Calculated properties

| crystal | theory | remark | result |
|---|---|---|---|
| a-W0.7Al0.3 | r²SCAN | a learned potential made the glass; some cells are partly ordered; not converged | S(300 K) 2.2 μV K⁻¹ |
| glassy As23Sb23Se54 | r²SCAN+rVV10 | a learned potential made the glass; this method failed its lab check; its conductivities tend to be low | Allen–Feldman thermal conductivity κAF at T = 100 K 0.144 W/m-K; Allen–Feldman thermal conductivity κAF at T = 150 K 0.152 W/m-K; Allen–Feldman thermal conductivity κAF at T = 200 K 0.156 W/m-K; Allen–Feldman thermal conductivity κAF at T = 250 K 0.158 W/m-K; Allen–Feldman thermal conductivity κAF at T = 400 K 0.160 W/m-K; Allen–Feldman thermal conductivity κAF at T = 500 K 0.160 W/m-K |